With r2SCAN+U, we obtain for monoclinic FeRuO4 (P21/c) a m*_DOS (electrons) of 6.7 m₀, an effective DOS Nc (T = 300 K) of 4.4e+20 cm⁻³, a separation between the lowest conduction band and the next one of the same spin of 0.18 eV, an effective mass (holes) of 1.2 m₀, a valence-band density-of-states effective mass of 1.3 m₀ and an effective density of states at the valence band edge at room temperature of 3.9e+19 cm⁻³.
Calculations on trigonal BaSrAu2In2 (P-3m1) with r2SCAN yield a ħω_p (intraband, unscreened) of 4.43 eV, an unscreened plasma energy (minimum over polarisation directions) of 3.14 eV, a lowest plasmon energy of 3.04 eV, a width Δ(ħω) of the transparency band above the plasmon of 0.00 eV, a plasmonic quality factor −ε1/ε2 at 633 nm of 0.73 and a solar absorptance of an opaque sample of 39 %.
Calculations on YRh4CuSn2 (R-3m) with r2SCAN yield a mean Bader atomic volume of yttrium of 13.2 Å3, a mean Bader atomic volume of rhodium of 18.3 Å3, a mean Bader atomic volume of copper of 11.5 Å3 and a mean Bader atomic volume of tin of 16.6 Å3.
Calculations on tetragonal Ti2MoRu (P4/mmm) with r2SCAN yield a product of resistivity and electron mean free path along the least favourable axis of 8.70 ×10⁻¹⁶ Ω m².
Calculations on Sc3NiGa3Sn2 (P-62m) with r2SCAN yield an absolute value of eQV_zz/h at the nickel nucleus of 2.34 MHz, a highest Ni NQR frequency of 1.17 MHz, a zz component of the Ga electric-field-gradient tensor in its principal axis system of -7.04 ×10²¹ V/m², a gallium electric field gradient (EFG) asymmetry parameter of 0.51, an absolute value of eQV_zz/h at the gallium nucleus of 29.1 MHz and a highest Ga NQR frequency of 15.2 MHz.
Calculations on tetragonal Al2WO6 (P42/mnm) with HSE06 yield a computed direct band gap of 3.05 eV, a computed fundamental gap including spin–orbit effects of 3.04 eV and a computed lowest direct bandgap including spin-orbit interaction of 3.04 eV.
With r2SCAN, we obtain for tetragonal Ca2Pt4Ga3Si (P-4m2) a Re(ε) at 633 nm of -12 and an ε2 at 633 nm of 16.
Calculations on trigonal TlCaPuBr6 (P-31c) with HSE06 yield a computed direct band gap of 3.37 eV.
Calculations on orthorhombic TaNbW14 (Cmmm) with r2SCAN yield an interband imaginary permittivity ε″ at 0.5 eV of 29, an interband imaginary permittivity ε″ at 0.75 eV of 23, an interband imaginary permittivity ε″ at 1 eV of 27, an interband imaginary permittivity ε″ at 1.25 eV of 31, an interband imaginary permittivity ε″ at 1.5 eV of 30 and an interband imaginary permittivity ε″ at 2 eV of 24.
With r2SCAN, we obtain for cubic Li6O(PO4)Br (F-43m) a mean Bader atomic volume of lithium of 3.2 Å3, a mean Bader atomic volume of phosphorus of 2.7 Å3, a mean Bader atomic volume of oxygen of 16.9 Å3 and a mean Bader atomic volume of bromine of 35.2 Å3.
Calculations on orthorhombic SnCl4·2H2O (Pbcn) with r2SCAN+rVV10 yield a distance to the convex hull of 0.0 meV per atom, an E_coh of 3.33 eV atom⁻¹, a theoretical density of 2.74 g/cm3 and a formation energy E_f calculated with spin–orbit coupling (SOC) of -1.169 eV atom⁻¹.
With r2SCAN, we obtain for trigonal ZnS (P3m1) a hole effective mass mh* in the (001) plane of 1.1 m₀ and a hole mass parallel to the c-axis of 1.6 m₀. Experimentally, ZnS (wurtzite, P63mc) has a hole mass of 1.4 m_e (along c, A valence band). Experimentally, ZnS (α, P63mc) has a hole mass of 0.5 m_e (in the basal plane).